Simulation summary

Q: What does r2SCAN+rVV10 give for ScB2N3 (space group Fmm2)?
A: The ΔHf is -1.23 eV per atom.

Task: estimate the PW91 result for InLi2F3 (space group Immm) (at 4.5 GPa).
Answer: volume per atom 12.1 Å^3/atom

Task: estimate the optB88-vdW result for Fe6PdNi (space group P4/mmm) (-3% biaxial strain in the (001) plane).
Answer: magnetic moment 2.04 μB per atom

Q: What does GLLB-SC give for BaSnZr2O6 (space group P4/mmm) (at 8 GPa)?
A: The calculated bandgap is 5.22 eV.